Simulation summary

[DFT-r2SCAN] 211 MAX phase chromium aluminum carbide, neutral Cr vacancy (V_{Cr}), Cr-rich conditions: ΔE_f = 2.29 eV
[DFT-r2SCAN] Sr3V2O8 (R-3m), neutral O vacancy, site 6c at 0 0 0.32, O-rich: ΔE_f = 5.37 eV